rutile SnO2 (space group P42/mnm), N on O's site next to N on O's site, charge +2, spin 1, about C1 symmetry, nucleus: Sn with 5 O at 2.01 to 2.08 Å and 1 N at 2.24 Å, 2.93 Å from the atom with the most spin by DD-PBE0 on HSE06 geometries (remark: the isotropic part lacks core polarization) -> isotropic ¹¹⁹Sn hyperfine coupling constant A_iso -443 MHz, anisotropic ¹¹⁹Sn hyperfine coupling constant b (A∥ = a + 2b) -26.4 MHz